DFT results

r2SCAN+U run on La2NiVO6 [P21/c] finished: net magnetic moment μ = 0.00 Bohr magnetons per atom
DFT-r2SCAN run on orthorhombic CeRhGe [Pnma] finished: net magnetic moment μ = 0.00 Bohr magnetons per atom
r2SCAN+D4 run on rhombohedral Bi2O3 [R-3c] finished: net magnetic moment μ = 0.00 Bohr magnetons per atom
DFT-r2SCAN run on rhombohedral MnMo2O7 [R-3] finished: net magnetic moment μ = 0.00 Bohr magnetons per atom
optB86b-vdW run on rhombohedral SnO [R-3] finished: net magnetic moment μ = 0.00 Bohr magnetons per atom
DFT-r2SCAN run on cubic NbAu2Zn [Fm-3m] finished: net magnetic moment μ = 0.00 Bohr magnetons per atom
rev-vdW-DF2 run on orthorhombic PbLuCuS3 [Cmcm] finished: net magnetic moment μ = 0.00 Bohr magnetons per atom
DFT-r2SCAN run on Na3Nb5O10 [Amm2] finished: net magnetic moment μ = 0.00 Bohr magnetons per atom
DFT-r2SCAN run on orthorhombic Li5NCl2 [Immm] finished: net magnetic moment μ = 0.00 Bohr magnetons per atom
r2SCAN+U run on monoclinic PbMnSi2O6 [C2] finished: net magnetic moment μ = 0.00 Bohr magnetons per atom
r2SCAN+rVV10 run on tetragonal BaFeN [P4/nmm] finished: net magnetic moment μ = 0.00 Bohr magnetons per atom
r2SCAN+rVV10 run on orthorhombic Tl3SbTeSe2 [P212121] finished: net magnetic moment μ = 0.00 Bohr magnetons per atom